Cu3Mo4O12 in R-3 was studied in r2SCAN+U, where its bulk modulus B0 equals 222 GPa.
Within r2SCAN+rVV10, C₄H₃BF₂LiNO₄ in No. 62 is found to have a n(N 2p) per atom summed over filled states of 3.6, a centroid of the occupied N 2p PDOS (E_VBM = 0) of -1.90 eV, a n(H 1s) per atom summed over filled states of 0.6, a centroid of the occupied H 1s PDOS (E_VBM = 0) of -3.93 eV, a n(F 2p) per atom summed over filled states of 5.5 and a centroid of the occupied F 2p PDOS (E_VBM = 0) of -3.57 eV.